Simulation summary

Within r2SCAN+rVV10, C11H13FO4 (C2, no. 5) is found to have an average Bader volume of C of 8.7 Å^3, an average Bader volume of H of 5.3 Å^3, an average Bader volume of O of 15.2 Å^3 and an average Bader volume of F of 14.8 Å^3.